At the r2SCAN+U level, the (210) surface of copper(II) metaarsenite (space group P42/mbc) shows a surface energy γ of 0.2 J m⁻².

According to r²SCAN, the (0001) surface of MgHf3B8 (space group P6/mmm) has a surface energy γ of 3.6 J m⁻².

At the r²SCAN level, the (113) surface of hafnium digermanide (space group P4/nmm) shows a surface energy γ of 1.0 J m⁻².

At the r²SCAN level, the (101) surface of barium orthoplumbate (space group Cmce) shows a surface energy γ of 0.8 J m⁻².

According to r²SCAN, the (0001) surface of W2OsN (space group P63/mmc) has a surface energy γ of 2.3 J m⁻².

According to r²SCAN, the (103) surface of CaBe2Ge2-type TbIr2Si2 has a surface energy γ of 1.8 J m⁻².

According to r²SCAN, the (102) surface of LiGdSi2N4 (space group I-4) has a surface energy γ of 1.9 J m⁻².

According to r²SCAN, the (101) surface of diplatinum silicide (space group I4/mmm) has a surface energy γ of 1.4 J m⁻².